Calculated properties

At the the Boltzmann equation for a metal (on r2SCAN's electron-phonon coupling, with PBEsol's spin-orbit correction) level, rhombohedral Ti$_{3}$WC$_{4}$ in R-3m shows an electron mean free path at 300 K of 5.7 nm, a ρ$_{ph}$(300 K) of 35.86 uOhm cm, an electrical resistivity of a square nanowire 8 nm wide at 300 K (r2SCAN, with any SOC correction) of 55.0 uOhm cm, a Drude relaxation time at 300 K (r2SCAN, with any spin-orbit correction) of 7.3 fs, a ratio of worst-direction to best-direction resistivity in r2SCAN, after any SOC correction of 1.20 and a minimum over directions of the phonon-limited resistivity ρ at 300 K (r2SCAN, with SOC correction if any) of 31.84 uOhm cm.
According to the Boltzmann equation for a metal (on r2SCAN's electron-phonon coupling, with PBEsol's spin-orbit correction), MgHf3N4 in Pm-3m has an electron mean free path at 300 K of 7.9 nm, a ρ$_{ph}$(300 K) of 16.50 uOhm cm, an electrical resistivity of a square nanowire 8 nm wide at 300 K (r2SCAN, with any SOC correction) of 25.0 uOhm cm, a Drude relaxation time at 300 K (r2SCAN, with any spin-orbit correction) of 6.6 fs, a ratio of worst-direction to best-direction resistivity in r2SCAN, after any SOC correction of 1.00 and a minimum over directions of the phonon-limited resistivity ρ at 300 K (r2SCAN, with SOC correction if any) of 16.50 uOhm cm.
According to phonons alone in r2SCAN, at 300 K, orthorhombic ZrNb$_{3}$ in Immm has an electron mean free path at 300 K of 1.5 nm and a ρ$_{ph}$(300 K) of 45.16 uOhm cm. Measurements on Nb0.75Zr0.25 (alloy, Im-3m) find a resistivity of 38 μΩ cm (polycrystal, 273 K, alloy wire).
According to phonons alone in PBEsol, at 300 K, rhombohedral ZrNbC$_{2}$ in R-3m has an electron mean free path at 300 K of 6.1 nm.
At the phonons alone in PBEsol, at 300 K level, YTa2N4 in Cmcm shows an electron mean free path at 300 K of 2.7 nm.
According to phonons alone in PBEsol, at 300 K, C49 HfSi2 in Cmcm has an electron mean free path at 300 K of 15.1 nm.
According to phonons alone in r2SCAN, at 300 K, Hf4GaGe in I422 has an electron mean free path at 300 K of 5.51 nm.
At the phonons alone in PBEsol, at 300 K level, tetragonal Zr$_{2}$MoIn in P4/mmm shows an electron mean free path at 300 K of 5.4 nm.
At the phonons alone in r2SCAN, at 300 K level, Nb3GaC2 in P63/mmc shows an electron mean free path at 300 K of 5.0 nm and a ρ$_{ph}$(300 K) of 63.87 uOhm cm.
According to the Boltzmann equation for a metal (on r2SCAN's electron-phonon coupling, with PBEsol's spin-orbit correction), tetragonal Hf$_{2}$Si in I4/mcm has an electron mean free path at 300 K of 10.1 nm, a ρ$_{ph}$(300 K) of 24.37 uOhm cm, an electrical resistivity of a square nanowire 8 nm wide at 300 K (r2SCAN, with any SOC correction) of 23.0 uOhm cm, a Drude relaxation time at 300 K (r2SCAN, with any spin-orbit correction) of 16.7 fs, a ratio of worst-direction to best-direction resistivity in r2SCAN, after any SOC correction of 2.38 and a minimum over directions of the phonon-limited resistivity ρ at 300 K (r2SCAN, with SOC correction if any) of 14.95 uOhm cm.
According to phonons alone in PBEsol, at 300 K, orthorhombic HoPt in Cmcm has an electron mean free path at 300 K of 9.0 nm.
At the phonons alone in PBEsol, at 300 K level, tetragonal LaRuSi in P4/nmm shows an electron mean free path at 300 K of 3.8 nm.
At the phonons alone in PBEsol, at 300 K level, Sc2ZrN2 in Immm shows an electron mean free path at 300 K of 7.1 nm.
At the the Boltzmann equation for a metal (on r2SCAN's electron-phonon coupling, with PBEsol's spin-orbit correction) level, hexagonal Ti$_{2}$TaAlC$_{2}$ in P6$_{3}$/mmc shows an electron mean free path at 300 K of 8.9 nm, a ρ$_{ph}$(300 K) of 29.11 uOhm cm, an electrical resistivity of a square nanowire 8 nm wide at 300 K (r2SCAN, with any SOC correction) of 50.3 uOhm cm, a Drude relaxation time at 300 K (r2SCAN, with any spin-orbit correction) of 20.8 fs, a ratio of worst-direction to best-direction resistivity in r2SCAN, after any SOC correction of 1.08 and a minimum over directions of the phonon-limited resistivity ρ at 300 K (r2SCAN, with SOC correction if any) of 28.41 uOhm cm.
According to phonons alone in PBEsol, at 300 K, Ti3NiAl2N in Fd-3m has an electron mean free path at 300 K of 5.1 nm.
According to the Boltzmann equation for a metal (on r2SCAN's electron-phonon coupling, with PBEsol's spin-orbit correction), orthorhombic Hf$_{4}$C$_{3}$O in Cmmm has an electron mean free path at 300 K of 9.8 nm, a ρ$_{ph}$(300 K) of 15.89 uOhm cm, an electrical resistivity of a square nanowire 8 nm wide at 300 K (r2SCAN, with any SOC correction) of 22.8 uOhm cm, a Drude relaxation time at 300 K (r2SCAN, with any spin-orbit correction) of 11.4 fs, a ratio of worst-direction to best-direction resistivity in r2SCAN, after any SOC correction of 1.32 and a minimum over directions of the phonon-limited resistivity ρ at 300 K (r2SCAN, with SOC correction if any) of 14.24 uOhm cm.